DFT results

| formula | space group | case | theory | on-site force constant (stiffest axis, with all other atoms held) [eV/Å²] | on-site force constant (middle axis, with all other atoms held) [eV/Å²] | on-site force constant (softest axis, with all other atoms held) [eV/Å²] |
|---|---|---|---|---|---|---|
| monoclinic HfO2 | P21/c | Si on Hf's site next to interstitial Li, charge -1, C1 symmetry, atom: the defect's Li, with 5 O, 1 Si and 4 Hf as neighbours | r²SCAN | 9.17 | 5.74 | 5.06 |
| beta-Si3N4 | P6_3/m | C-for-N substitution complexed with a B-for-Si substitution (C_N–B_Si), charge +1, C1 symmetry, atom: the defect's B, with 3 N as neighbours | r²SCAN | 37.2 | 34.9 | 12.9 |
| α-quartz SiO2 | P3_221 | P-for-Si substitution complexed with a N-for-O substitution (P_Si–N_O), charge +1, C1 symmetry, atom: the defect's N, with 1 P and 1 Si as neighbours | r²SCAN | 51.2 | 10.4 | 6.67 |
| alpha-Al2O3 | - | Mg-for-Al substitution complexed with a C-for-O substitution (Mg_Al–C_O), charge +1, C1 symmetry, atom: the defect's C, with 2 O, 2 Al and 1 Mg as neighbours | r²SCAN | 28.3 | 22.3 | 15.4 |